Relaxed structures from a DFT study of an O vacancy near the interface of HfO2/SiO2 on Si(110)

They can include metastable forms and reference structures, such as a clean host or a free molecule. Learned potentials proposed many of the starting structures, and made any amorphous part.

A periodic cell (H4Hf34O129Si122, charge +2), relaxed in r2SCAN:
289
Lattice="10.8885 0 0 0 11.549 0 -0.6497 0.8591 35.8661" pbc="T T T"
Si 2.389 5.847 0.136
Si 8.012 5.997 0.245
Si 6.686 7.973 0.233
Si 2.541 9.865 0.219
Si 6.742 3.963 0.328
Si 1.162 7.916 0.295
Si 7.886 10.032 0.316
Si 2.571 2.138 0.436
Si 1.213 0.226 0.541
Si 6.473 0.381 0.504
Si 8.091 2.045 0.493
Si 1.077 3.943 0.506
Si 3.903 5.968 2.062
Si 5.29 7.906 2.16
Si 3.862 9.809 2.21
Si 5.344 4.07 2.26
Si 9.317 5.988 2.254
Si 10.717 7.914 2.269
Si 9.311 9.857 2.252
Si 5.163 0.207 2.389
Si 10.758 0.166 2.442
Si 9.418 2.102 2.403
Si 3.909 2.192 2.354
Si 10.686 4.053 2.427
Si 2.581 5.989 4.099
Si 6.595 7.907 4.141
Si 6.615 0.198 4.234
Si 7.972 2.12 4.247
Si 6.64 4.082 4.219
Si 7.994 5.997 4.196
Si 1.169 7.9 4.202
Si 2.553 9.795 4.191
Si 7.978 9.813 4.195
Si 1.227 0.198 4.305
Si 2.533 2.159 4.254
Si 1.191 4.1 4.293
Si 5.265 0.205 6.15
Si 5.275 4.068 6.135
Si 3.894 5.992 6.087
Si 9.338 6.005 6.132
Si 5.266 7.895 6.082
Si 10.723 7.903 6.142
Si 3.911 9.833 6.131
Si 9.336 9.826 6.135
Si 10.706 0.199 6.164
Si 9.345 2.144 6.177
Si 3.911 2.153 6.157
Si 10.707 4.072 6.206
Si 1.196 0.218 8.048
Si 7.98 5.99 8.048
Si 6.59 7.909 8.016
Si 6.612 0.221 8.078
Si 2.552 2.143 8.075
Si 7.99 2.136 8.114
Si 1.181 4.074 8.135
Si 6.618 4.07 8.07
Si 2.557 5.977 8.062
Si 1.204 7.926 8.059
Si 2.565 9.835 8.078
Si 7.963 9.818 8.062
Si 9.397 6.026 9.924
Si 5.221 7.896 9.933
Si 10.686 11.732 9.905
Si 9.376 2.145 10.043
Si 3.867 2.162 10.034
Si 5.289 4.048 10.017
Si 3.882 5.957 10.033
Si -0.143 7.935 9.98
Si 9.322 9.839 9.99
Si 5.245 11.769 9.989
Si -0.174 4.077 10.078
Si 3.882 9.853 10.056
Si 6.676 7.896 11.744
Si 2.337 2.173 11.85
Si 6.834 4.068 11.818
Si 8.096 6.025 11.833
Si 1.089 11.746 11.812
Si 1.222 7.906 11.9
Si 7.988 9.842 11.943
Si 6.62 11.81 11.886
Si 8.082 2.078 12.014
Si 2.53 5.954 12.008
Si 2.531 9.853 12.029
Si 1.003 4.098 12.136
Si 5.354 4.099 13.544
Si 3.778 2.374 13.612
Si 5.129 0.467 13.665
Si 5.423 7.993 13.677
Si 4.038 6.04 13.832
Si 9.28 6.04 13.848
Si -0.082 7.843 13.82
Si 9.43 9.718 13.839
Si 4.125 9.925 13.828
Si -0.191 11.728 13.753
Si 9.171 1.931 14.158
Si 10.443 4.016 14.152
O 1.088 11.792 14.805
H 5.806 0.89 14.898
H 8.285 6.21 14.942
O 6.491 8.325 14.863
O 3.243 2.821 15.124
O 5.601 3.975 15.201
O 0.843 8.007 15.184
O 3.489 5.496 15.305
O 8.806 9.393 15.334
O 8.201 1.501 15.429
O 4.025 9.576 15.437
O 0.33 4.287 15.587
Si 4.078 4.047 15.878
Si 7.291 9.246 15.936
O 6.808 10.8 16.012
Si 1.249 11.235 16.32
Si 0.983 8.912 16.539
Si 7.554 0.571 16.643
O 2.802 11.336 16.806
Si 3.537 9.894 16.944
Si -0.032 4.447 17.158
O 2.455 8.698 17.229
O 0.431 0.634 17.305
O 7.15 8.509 17.332
O 4.03 3.913 17.448
O 9.499 5.32 17.362
O 6.462 1.386 17.532
O -0.132 8.458 17.605
O 8.704 11.595 17.643
O 10.55 3.005 17.798
O 1.163 5.194 17.945
O 4.589 9.957 18.161
Si 0.484 1.78 18.43
O 7.103 5.888 18.572
Si 8.691 5.753 18.681
O 1.939 2.196 19.011
Si 6.479 1.784 19.125
O 9.036 7.344 19.067
Hf 6.863 7.912 19.185
Si 10.484 8.117 19.152
O 7.31 3.134 19.32
Hf 3.631 3.716 19.386
Si 1.291 5.606 19.539
Hf 9.073 11.155 19.535
O 4.794 7.905 19.659
Si 4.245 9.479 19.704
O -0.21 1.091 19.754
O 4.978 2.061 19.759
O 2.866 5.614 19.838
O 0.659 7.087 19.769
O 7.688 9.604 19.895
O 7.209 0.588 19.99
O 10.351 9.485 20.006
O 9.001 4.985 20.069
O 2.737 9.809 20.125
O 0.574 4.461 20.412
O 5.035 4.767 20.476
Hf 7.013 4.527 20.709
O 5.209 10.087 20.844
O 6.729 6.698 20.979
Hf 1.607 1.44 21.1
O 2.974 2.964 21.146
Hf 4.499 6.629 21.417
O 9.005 11.282 21.561
Hf 6.905 10.737 21.673
O 3.186 12.029 21.815
Hf 10.114 4.661 21.908
Hf 4.585 2.113 21.999
O 6.394 3.059 22.047
O 9.571 7.407 22.049
O 3.1 7.956 22.006
O 0.731 11.192 21.996
Hf 10.004 9.411 22.234
Hf 2.504 9.989 22.151
O 8.092 5.007 22.512
O 7.83 9.172 22.608
O 5.664 12.029 22.635
O 9.452 2.868 22.662
O 1.016 2.173 22.834
O 3.422 5.563 22.789
Hf 7.761 7.097 22.801
O 0.958 8.765 22.942
O 0.546 5.532 22.979
O 5.631 7.393 23.078
Hf 10.14 0.878 23.237
Hf 1.799 6.968 23.456
O 3.762 2.894 23.728
Hf 7.59 2.913 23.74
O 3.796 10.01 23.764
O 8.241 0.976 23.902
O 9.805 10.484 23.893
O 6.002 4.686 24.431
Hf 4.035 4.837 24.538
Hf 4.909 8.485 24.608
O 6.314 10.133 24.583
Hf 4.978 11.681 24.58
Hf 1.911 2.301 24.747
O 8.367 6.728 24.741
O 6.054 1.885 24.791
O 3.362 7.114 24.822
O 0.19 1.15 25.013
O 3.137 0.771 25.255
O 2.092 4.284 25.271
O 0.703 6.811 25.354
Hf 8.298 10.54 25.405
O 7.98 3.519 25.636
Hf 7.175 5.444 26.005
O 5.886 7.079 25.985
O 9.75 9.23 26.015
Hf 9.817 7.348 26.117
O 8.875 12.031 26.496
O 3.906 5.416 26.647
O 4.54 9.236 26.584
O 5.29 11.804 26.632
Hf 6.471 2.342 26.733
Hf 1.759 5.681 26.807
O 1.607 2.049 26.882
O 7.383 9.805 27.05
Hf -0.1 12.065 27.05
O 4.416 2.562 27.173
O 8.594 6.148 27.328
Hf 3.266 0.795 27.403
O 6.248 4.276 27.39
Hf 4.481 7.338 27.449
O 1.751 10.838 27.371
O 0.15 4.661 27.563
O 2.469 7.555 27.599
Hf 5.751 10.201 27.911
O -0.096 7.4 27.981
Hf 1.137 9.043 28.251
Hf 4.41 4.178 28.401
O -0.414 1.745 28.498
O 6.809 1.658 28.53
O 2.47 4.56 28.474
O -0.492 10.446 28.468
Hf 1.049 3.043 28.688
O 5.364 8.503 28.939
Hf 9.784 5.67 28.966
O 4.92 6.055 29.021
O 4.309 11.431 29.009
O 2.647 1.833 29.256
O 8.037 11.297 29.639
O 8.263 4.625 29.728
Si 9.498 10.626 29.812
Si 7.312 1.162 29.967
O 0.204 4.33 30.132
O 1.742 8.982 30.072
O 4.697 3.288 30.298
O 9.172 9.154 30.293
Hf 4.116 1.134 30.572
O 8.351 2.189 30.635
Hf 5.361 7.214 30.623
O 9.766 6.733 30.65
O 6.039 0.91 30.927
O -0.483 11.444 30.872
Si 8.177 3.743 31.068
O 7.228 7.499 31.056
Si 8.786 7.884 31.181
O 3.996 8.395 31.381
Si 2.403 8.487 31.478
O 0.429 2.295 31.643
Si 0.054 3.881 31.694
Si 5.197 4.046 31.689
O 4.819 5.589 31.707
O 6.792 3.9 31.885
O 1.795 7.035 31.884
Si -0.227 0.877 32.107
O 9.395 4.075 32.117
O 3.278 11.779 32.113
O 1.101 4.645 32.669
O 9.011 8.345 32.727
O 1.995 9.492 32.676
O 4.422 3.099 32.796
O 9.273 1.102 32.913
Si 1.294 6.189 33.145
Si 2.269 11.02 33.113
O 0.837 11.765 33.122
O -0.158 6.633 33.687
Si 9.583 7.686 34.053
Si 4.337 3.057 34.41
Si 8.94 1.152 34.472
O 2.286 6.4 34.451
O 2.75 10.95 34.689
O 8.119 2.494 34.9
O 2.793 3.07 34.905
O 5.091 4.403 34.948
O 8.419 6.892 34.862
H 5.125 8.799 34.917
O 8.15 11.336 34.883
O 5.009 1.691 34.995
O 10.228 8.842 34.999
O -0.55 1.256 35.244
H -0.534 4.605 35.253

A periodic cell (H4Hf34O129Si122, charge +1, net moment 1 μB), relaxed in r2SCAN:
289
Lattice="10.8885 0 0 0 11.549 0 -0.6497 0.8591 35.8661" pbc="T T T"
Si 2.375 5.831 0.163
Si 7.996 5.976 0.238
Si 6.676 7.943 0.243
Si 2.525 9.846 0.239
Si 6.735 3.936 0.325
Si 1.162 7.89 0.313
Si 7.87 10.005 0.316
Si 2.557 2.108 0.435
Si 6.465 0.345 0.506
Si 8.068 2.019 0.505
Si 1.077 3.915 0.51
Si 1.203 0.198 0.554
Si 3.895 5.929 2.074
Si 9.304 5.945 2.247
Si 5.274 7.873 2.172
Si 3.858 9.767 2.215
Si 3.9 2.148 2.349
Si 5.325 4.036 2.257
Si 10.692 7.882 2.272
Si 9.294 9.817 2.251
Si 10.729 0.136 2.442
Si 5.148 0.173 2.386
Si 9.401 2.064 2.407
Si 10.662 4.02 2.421
Si 2.553 5.947 4.102
Si 6.603 0.146 4.231
Si 2.505 2.119 4.241
Si 7.948 2.079 4.248
Si 6.624 4.032 4.218
Si 7.974 5.955 4.191
Si 1.151 7.851 4.202
Si 6.582 7.852 4.153
Si 2.529 9.754 4.185
Si 7.958 9.768 4.196
Si 1.209 0.146 4.298
Si 1.169 4.049 4.286
Si 5.235 0.151 6.138
Si 3.891 2.09 6.133
Si 5.242 4.018 6.128
Si 3.87 5.934 6.085
Si 9.318 5.943 6.13
Si 5.237 7.845 6.089
Si 10.701 7.847 6.145
Si 3.889 9.765 6.117
Si 9.32 9.765 6.135
Si 10.683 0.147 6.158
Si 9.329 2.084 6.168
Si 10.683 4.024 6.201
Si 2.522 2.081 8.048
Si 7.941 5.934 8.037
Si 6.562 7.838 8.025
Si 1.177 11.688 8.041
Si 7.955 2.08 8.091
Si 1.163 4.004 8.128
Si 6.594 4.001 8.06
Si 2.539 5.915 8.063
Si 1.177 7.847 8.068
Si 2.537 9.768 8.058
Si 7.927 9.754 8.052
Si 6.589 11.702 8.058
Si 9.336 5.934 9.924
Si 10.623 11.66 9.872
Si 3.856 2.085 9.987
Si 9.345 2.065 10.005
Si 5.276 3.975 10.019
Si 3.885 5.883 10.027
Si 5.217 7.838 9.964
Si 10.688 7.85 9.977
Si 9.284 9.748 9.976
Si 3.87 9.773 10.017
Si 5.228 11.697 9.978
Si 10.664 4.019 10.053
Si 2.242 2.097 11.745
Si 8.031 5.939 11.847
Si 6.646 7.82 11.822
Si 1.026 11.651 11.77
Si 6.798 3.939 11.863
Si 1.196 7.813 11.879
Si 2.462 9.788 11.934
Si 6.622 11.702 11.867
Si 8.081 1.982 11.993
Si 2.503 5.884 11.971
Si 7.998 9.775 11.965
Si 0.969 4.034 12.107
Si 3.77 2.162 13.404
Si 5.25 3.957 13.557
Si 5.092 11.83 13.627
Si 5.311 7.918 13.724
Si 3.982 5.883 13.823
Si 9.26 6.006 13.838
Si -0.085 7.799 13.81
Si 3.959 9.787 13.757
Si -0.072 11.706 13.826
Si 9.481 9.701 13.869
Si 9.219 1.877 14.117
Si 10.399 3.984 14.135
O 1.393 0.374 14.663
H 5.726 0.685 14.884
H 8.272 6.198 14.94
O 6.273 8.357 14.978
O 3.011 2.495 15.145
O 5.407 3.674 15.231
O 0.807 7.968 15.238
O 3.31 5.243 15.254
O 8.691 9.319 15.276
O 8.179 1.506 15.363
O 3.597 9.535 15.361
O 0.242 4.184 15.63
Si 2.167 1.164 15.827
Si 3.923 3.865 15.884
Si 7.212 9.247 15.943
O 6.823 10.819 16.111
Si 0.527 9.174 16.316
O 3.332 11.849 16.511
Si 7.609 0.613 16.619
Si 3.308 10.241 16.773
O 1.043 1.491 16.902
O 1.815 9.734 17.145
Si -0.112 4.505 17.171
O 3.834 3.701 17.44
O 9.454 5.428 17.355
O 7.118 8.521 17.357
O 6.53 1.442 17.521
O 10.476 8.643 17.52
O 8.848 11.715 17.566
O 1.133 5.255 17.877
O 10.443 3.161 18.02
O 4.298 9.931 18.004
Si 0.61 2 18.369
O 7.084 5.974 18.612
Si 8.673 5.829 18.699
Si 6.519 1.872 19.097
O 9.043 7.397 19.136
Si 10.462 8.226 19.072
O 1.95 2.451 19.154
Hf 6.872 8.005 19.21
O 7.272 3.266 19.277
Hf 3.656 3.777 19.444
Si 1.321 5.738 19.439
O 0.024 0.953 19.48
O 0.758 7.26 19.55
Hf 9.173 11.223 19.457
Si 4.207 9.561 19.598
O 2.9 5.689 19.733
O 4.787 7.994 19.66
O 5.023 2.1 19.774
O 7.786 9.71 19.791
O 7.332 0.716 19.942
O 10.401 9.546 20.004
O 8.989 5.042 20.077
O 2.754 9.883 20.181
O 0.583 4.718 20.429
O 5.043 4.857 20.529
O 5.311 10.265 20.545
Hf 7.021 4.609 20.72
O 6.731 6.78 21
Hf 1.672 1.467 21.112
O 3.05 3.017 21.207
Hf 4.524 6.718 21.435
Hf 6.958 10.832 21.526
O 9.075 11.379 21.499
O 3.235 12.07 21.834
Hf 10.128 4.831 21.921
Hf 4.651 2.144 22.034
O 6.443 3.103 22.038
O 3.102 8.018 22.024
O 0.755 11.245 21.993
O 9.607 7.426 22.068
Hf 10.025 9.469 22.198
Hf 2.513 10.034 22.186
O 8.089 5.093 22.539
O 7.834 9.236 22.468
O 9.518 2.986 22.639
O 5.722 12.019 22.613
O 1.066 2.194 22.835
O 3.448 5.636 22.805
Hf 7.769 7.181 22.809
O 0.587 5.584 23.045
O 0.96 8.824 22.967
O 5.645 7.474 23.094
Hf 10.162 0.947 23.229
Hf 1.825 7.031 23.49
Hf 7.648 3.013 23.728
O 3.798 2.939 23.75
O 3.852 10.058 23.765
O 9.762 10.531 23.849
O 8.293 1.102 23.889
O 6.021 4.753 24.43
Hf 4.053 4.88 24.547
O 6.375 10.148 24.623
Hf 5.061 11.711 24.592
Hf 4.941 8.537 24.651
O 6.085 1.942 24.756
Hf 1.959 2.319 24.764
O 8.369 6.848 24.756
O 3.382 7.18 24.846
O 0.233 1.157 25.007
O 3.208 0.794 25.264
O 2.115 4.307 25.285
O 0.723 6.853 25.384
Hf 8.344 10.547 25.445
O 8.008 3.587 25.636
Hf 7.194 5.505 26.013
O 5.897 7.126 26.011
O 9.863 9.307 26.024
Hf 9.848 7.412 26.137
O 8.896 12.064 26.496
O 4.57 9.293 26.623
O 5.394 11.845 26.642
Hf 6.495 2.388 26.716
O 3.921 5.457 26.654
Hf 1.778 5.7 26.825
O 1.641 2.059 26.886
Hf -0.062 12.079 27.05
O 7.442 9.763 27.068
O 4.441 2.591 27.166
O 8.625 6.182 27.323
Hf 3.312 0.813 27.415
O 6.256 4.328 27.371
O 1.775 10.868 27.387
Hf 4.491 7.38 27.478
O 0.175 4.68 27.575
O 2.483 7.582 27.619
Hf 5.822 10.223 27.947
O -0.084 7.432 27.994
Hf 1.146 9.072 28.268
Hf 4.439 4.2 28.41
O -0.39 1.763 28.486
O 6.834 1.781 28.536
O 2.496 4.566 28.477
O -0.489 10.465 28.476
Hf 1.07 3.058 28.709
Hf 9.796 5.689 28.979
O 4.924 6.083 29.033
O 5.404 8.53 28.96
O 4.356 11.461 29.008
O 2.667 1.834 29.259
O 8.01 11.34 29.556
O 8.274 4.645 29.729
Si 9.462 10.646 29.795
Si 7.321 1.214 29.952
O 0.214 4.35 30.135
O 1.734 8.991 30.086
O 4.7 3.306 30.299
O 9.077 9.187 30.275
Hf 4.127 1.151 30.599
O 8.375 2.21 30.639
O 9.771 6.784 30.628
Hf 5.36 7.216 30.657
O 6.057 0.939 30.915
O -0.539 11.463 30.865
Si 8.185 3.763 31.075
O 7.227 7.478 31.09
Si 8.775 7.909 31.192
O 3.989 8.406 31.375
Si 2.394 8.486 31.495
O 0.409 2.3 31.616
Si 0.06 3.891 31.702
Si 5.195 4.045 31.708
O 4.812 5.589 31.719
O 6.794 3.911 31.877
O 1.8 7.03 31.889
Si -0.252 0.885 32.107
O 9.402 4.105 32.115
O 3.286 11.766 32.111
O 1.116 4.643 32.664
O 9.03 8.372 32.724
O 1.99 9.494 32.681
O 4.423 3.072 32.787
O 9.259 1.108 32.92
Si 2.265 11.022 33.126
O 0.838 11.77 33.082
Si 1.289 6.189 33.16
O -0.182 6.621 33.648
Si 9.576 7.683 34.057
Si 4.329 3.027 34.417
Si 8.934 1.128 34.491
O 2.269 6.401 34.46
O 2.729 10.952 34.694
O 8.397 6.89 34.837
O 8.114 2.469 34.912
O 2.782 3.033 34.891
O 5.083 4.38 34.93
H 5.109 8.776 34.928
O 8.148 11.305 34.879
O 5.008 1.66 34.982
O 10.238 8.825 34.997
O -0.54 1.221 35.228
H -0.526 4.605 35.243

A periodic cell (H4Hf34O129Si122, charge +2), relaxed in r2SCAN:
289
Lattice="10.8885 0 0 0 11.549 0 -0.6497 0.8591 35.8661" pbc="T T T"
Si 2.379 5.832 0.156
Si 7.998 5.978 0.225
Si 6.68 7.946 0.233
Si 2.526 9.847 0.236
Si 6.738 3.937 0.312
Si 1.166 7.891 0.306
Si 7.875 10.006 0.31
Si 2.558 2.109 0.432
Si 1.205 0.2 0.548
Si 6.472 0.345 0.503
Si 8.072 2.022 0.499
Si 1.081 3.917 0.505
Si 3.903 5.933 2.065
Si 5.332 4.04 2.247
Si 9.309 5.948 2.235
Si 5.28 7.877 2.162
Si 3.866 9.771 2.208
Si 9.301 9.819 2.245
Si 3.907 2.152 2.341
Si 10.697 7.884 2.263
Si 10.733 0.139 2.436
Si 5.154 0.177 2.382
Si 9.407 2.069 2.4
Si 10.667 4.024 2.414
Si 2.562 5.951 4.092
Si 6.591 7.857 4.141
Si 6.612 0.151 4.224
Si 2.513 2.124 4.231
Si 7.956 2.085 4.24
Si 6.633 4.037 4.207
Si 7.981 5.96 4.178
Si 1.161 7.855 4.188
Si 2.537 9.759 4.176
Si 7.965 9.772 4.189
Si 1.219 0.151 4.286
Si 1.179 4.054 4.276
Si 5.247 0.158 6.13
Si 10.693 0.154 6.145
Si 3.903 2.096 6.121
Si 5.252 4.023 6.117
Si 3.882 5.939 6.073
Si 9.329 5.948 6.114
Si 5.247 7.851 6.075
Si 10.709 7.853 6.127
Si 3.902 9.772 6.105
Si 9.331 9.772 6.126
Si 9.341 2.091 6.157
Si 10.693 4.03 6.191
Si 2.534 2.088 8.034
Si 6.607 4.007 8.048
Si 2.55 5.922 8.049
Si 7.953 5.94 8.021
Si 6.578 7.846 8.007
Si 1.191 7.856 8.043
Si 2.548 9.777 8.045
Si 7.939 9.763 8.046
Si 1.189 11.696 8.024
Si 6.604 11.712 8.049
Si 7.97 2.088 8.082
Si 1.176 4.012 8.116
Si 9.351 5.94 9.905
Si 5.231 7.847 9.941
Si 10.698 7.86 9.944
Si 10.64 11.669 9.857
Si 3.871 2.093 9.97
Si 9.362 2.075 9.999
Si 5.289 3.983 10.007
Si 10.682 4.029 10.044
Si 3.902 5.893 10.01
Si 3.889 9.783 10
Si 9.299 9.76 9.971
Si 5.245 11.708 9.969
Si 2.256 2.108 11.727
Si 1.054 11.654 11.747
Si 8.04 5.945 11.823
Si 1.231 7.825 11.823
Si 6.662 7.828 11.796
Si 6.805 3.947 11.858
Si 2.497 9.797 11.927
Si 6.629 11.719 11.867
Si 8.094 1.995 11.987
Si 2.534 5.896 11.963
Si 7.999 9.791 11.961
Si 0.993 4.051 12.098
Si 3.777 2.174 13.386
Si 5.259 3.966 13.556
Si 5.108 11.849 13.637
Si -0.121 7.816 13.687
Si 5.377 7.934 13.723
Si 4.014 5.907 13.817
Si 9.266 6.002 13.815
Si 4.002 9.79 13.752
Si -0.054 11.732 13.792
Si 9.481 9.723 13.866
Si 9.239 1.9 14.106
Si 10.43 3.997 14.125
O 1.39 11.884 14.681
H 5.734 0.71 14.899
H 8.306 6.231 14.932
O 6.412 8.381 14.922
O 2.985 2.517 15.126
O 0.854 8.036 15.128
O 5.392 3.68 15.232
O 3.313 5.278 15.245
O 8.229 1.53 15.375
O 8.839 9.332 15.365
O 3.624 9.527 15.371
O 0.237 4.215 15.639
Si 2.157 1.186 15.81
Si 3.906 3.886 15.872
Si 7.303 9.254 15.949
O 6.893 10.825 16.065
Si 0.829 8.71 16.527
O 3.345 11.886 16.495
Si 7.657 0.618 16.616
Si 3.366 10.296 16.749
O 1.036 1.478 16.895
O 1.803 9.809 17.074
Si -0.178 4.498 17.174
O 9.345 5.366 17.322
O 3.796 3.718 17.425
O 7.137 8.541 17.361
O 6.57 1.432 17.521
O -0.175 8.264 17.619
O 8.886 11.689 17.564
O 0.996 5.331 17.915
O 10.438 3.139 18.01
O 4.273 9.937 18.01
Si 0.619 1.991 18.369
O 7.024 5.981 18.617
Si 8.607 5.8 18.681
Si 6.537 1.873 19.098
O 1.974 2.425 19.132
O 8.996 7.377 19.114
Hf 6.842 8.021 19.224
Si 10.451 8.093 19.242
O 7.271 3.279 19.281
Hf 3.685 3.747 19.439
O 0.028 0.95 19.483
Si 1.255 5.605 19.521
Hf 9.175 11.219 19.471
O 4.753 7.986 19.649
Si 4.194 9.558 19.616
O 2.839 5.606 19.724
O 5.037 2.085 19.764
O 0.663 7.101 19.833
O 7.801 9.7 19.81
O 7.353 0.718 19.94
O 10.42 9.522 19.964
O 8.981 5.049 20.064
O 2.74 9.891 20.18
O 0.559 4.484 20.43
O 5.032 4.883 20.525
O 5.327 10.248 20.53
Hf 7 4.619 20.732
O 6.729 6.806 21
Hf 1.655 1.489 21.124
O 3.057 3.012 21.203
Hf 4.522 6.732 21.474
Hf 6.957 10.845 21.545
O 9.078 11.376 21.506
O 3.213 0.527 21.846
Hf 10.107 4.744 21.912
O 6.422 3.11 22.039
O 9.578 7.508 22.036
O 3.097 8.032 22.022
O 0.739 11.255 22.002
Hf 4.633 2.146 22.076
Hf 10.021 9.508 22.227
Hf 2.503 10.044 22.203
O 8.09 5.104 22.521
O 7.804 9.274 22.511
O 5.7 12.008 22.621
O 9.485 2.954 22.661
O 1.049 2.212 22.848
O 3.426 5.638 22.801
Hf 7.773 7.203 22.808
O 0.547 5.607 22.974
O 0.956 8.837 22.975
O 5.641 7.473 23.104
Hf 10.153 0.951 23.263
Hf 1.8 7.028 23.481
Hf 7.611 2.992 23.747
O 3.777 2.952 23.763
O 3.835 10.056 23.777
O 8.264 1.08 23.888
O 9.766 10.54 23.881
O 6 4.749 24.431
Hf 4.033 4.905 24.567
Hf 5.042 11.7 24.616
O 8.36 6.836 24.744
Hf 4.929 8.534 24.673
O 6.352 10.14 24.651
O 6.056 1.939 24.754
Hf 1.949 2.331 24.788
O 3.372 7.171 24.831
O 0.22 1.175 25.025
O 3.193 0.797 25.275
O 2.097 4.321 25.291
O 0.714 6.84 25.357
Hf 8.322 10.536 25.47
O 7.985 3.578 25.64
Hf 7.178 5.501 26.016
O 5.881 7.123 26.016
O 9.832 9.282 26.026
Hf 9.84 7.39 26.128
O 8.89 12.058 26.501
O 4.562 9.294 26.637
Hf 6.464 2.389 26.728
O 3.9 5.468 26.666
O 5.385 11.852 26.657
Hf 1.754 5.714 26.847
O 1.63 2.064 26.9
O 7.428 9.768 27.094
Hf -0.073 12.082 27.068
O 4.419 2.599 27.168
O 8.613 6.178 27.317
Hf 3.297 0.817 27.434
O 6.234 4.335 27.372
O 1.764 10.871 27.398
Hf 4.486 7.381 27.5
O 0.16 4.667 27.577
O 2.482 7.594 27.618
O -0.062 7.4 27.968
Hf 5.809 10.225 27.974
Hf 1.135 9.072 28.273
Hf 4.419 4.204 28.424
O -0.401 1.761 28.503
O 6.818 1.804 28.546
O 2.478 4.575 28.488
O -0.506 10.454 28.475
Hf 1.056 3.061 28.726
Hf 9.782 5.683 28.983
O 4.911 6.082 29.05
O 5.401 8.528 28.977
O 4.346 11.467 29.02
O 2.663 1.843 29.267
O 7.997 11.356 29.542
O 8.26 4.651 29.738
Si 9.44 10.646 29.792
Si 7.312 1.226 29.957
O 0.2 4.361 30.139
O 1.723 8.987 30.087
O 4.695 3.314 30.305
O 9.026 9.193 30.264
Hf 4.122 1.16 30.616
O 8.368 2.217 30.644
O 9.765 6.802 30.61
Hf 5.349 7.212 30.68
O 6.051 0.943 30.921
O -0.555 11.453 30.862
Si 8.176 3.769 31.085
O 7.217 7.462 31.113
Si 8.761 7.913 31.191
O 3.98 8.412 31.379
Si 2.385 8.485 31.498
O 0.398 2.3 31.595
Si 0.052 3.891 31.705
Si 5.187 4.046 31.718
O 4.796 5.588 31.738
O 6.786 3.917 31.888
O 1.797 7.024 31.883
Si -0.259 0.884 32.097
O 9.396 4.11 32.121
O 3.283 11.759 32.112
O 1.114 4.637 32.664
O 9.041 8.382 32.715
O 1.973 9.492 32.681
O 4.417 3.058 32.784
O 9.257 1.113 32.914
Si 2.257 11.02 33.124
O 0.835 11.776 33.071
Si 1.289 6.185 33.157
O -0.182 6.62 33.642
Si 9.581 7.687 34.049
Si 4.329 3.02 34.416
Si 8.937 1.131 34.486
O 2.271 6.4 34.454
O 2.724 10.952 34.689
O 8.398 6.896 34.824
O 8.118 2.471 34.908
O 2.782 3.03 34.889
O 5.085 4.375 34.921
H 5.111 8.784 34.921
O 8.153 11.306 34.876
O 5.008 1.655 34.982
O 10.243 8.827 34.991
O -0.536 1.224 35.221
H -0.524 4.607 35.24
